When Pt3TeSSe4 (P3m1) (+2% biaxial strain in the (0001) plane) is calculated with rVV10, the lowest q = 0 optical phonon frequency ν_opt (minus sign if imaginary) is 30.42 cm^-1.
When AlCo7 (Fm-3m, cubic) is calculated with rMS-RPBEl, the theoretical VBM–CBM gap is 0.00 eV.
When VBaPO6 (P312, trigonal) (on the lattice of BaVAsO6) is calculated with r2SCAN+D3(BJ), the theoretical VBM–CBM gap is 1.54 eV.
When Sn2ZnPbSe4 (C2/m, monoclinic) is calculated with PBEsol, the ρ_calc is 6.887 g/cm^3, the average nearest-neighbour interatomic distance is 2.759 Å, the lattice constant a is 13.50 Å, the b lattice parameter is 4.128 Å, the cell parameter along the c axis is 7.294 Å and the conventional unit-cell parameter β is 101.5 deg.
When Cd2Mg2S3Se (P3m1, trigonal) is calculated with PET-OMat-S (machine-learned potential), the V/N is 25.5 A^3/atom.
When MgLuNO (P4/mmm, tetragonal) (+1% biaxial strain in the (110) plane) is calculated with PBEsol (remark: without LO-TO splitting), the highest optical phonon frequency at Γ is 500 cm^-1.
We ran HSE12 on Zr3ZnGa3Ge2 (P-62m) and found that its theoretical VBM–CBM gap is 0.00 eV.
We ran GW (G0W0 from HSE06) on Cd2Ge2AsP3 (C2, monoclinic) and found that its theoretical smallest direct gap is 1.575 eV.
When CO2 (C2) is calculated with PBEsol, the theoretical VBM–CBM gap is 7.59 eV.
We ran PBEsol+DMFT on Pt5Mn (Cmmm, orthorhombic) (+2% biaxial strain in the (010) plane, other dimensions held) and found that its largest long-lived d-shell local moment in the paramagnetic state is 4.042 μB and its highest instantaneous on-site magnetic moment of the d electrons is 4.134 μB.
When cobalt diboride (P63/mmc, hexagonal) (on the lattice of RuB2) is calculated with r2SCAN, the theoretical VBM–CBM gap is 0.00 eV.
When B11 AuTi (+2.25% shear strain between [110] and [001]) is calculated with PET-OMat-S (machine-learned potential), the energy difference ΔE with respect to the unstrained lattice is 2.371 meV per atom and the tangential stress is 1.970 GPa.